Computed values

crystal & symmetry & system & method & distance from Au to its nearest atom (in the bulk) [Å] & Löwdin charge of Au (in the bulk) [e] & Hirshfeld moment of Au (in the bulk) [μB] \\
\hline
cobalt & No. 194 & Au_Co at a basal <a>-type edge dislocation, Burgers vector b = 1/3⟨11-20⟩, dislocation line ∥ ⟨1-100⟩, glide plane (0001), defect spacing along the line 8.7 Å & RPBE & 2.58 & 0.33 & 0.10 \\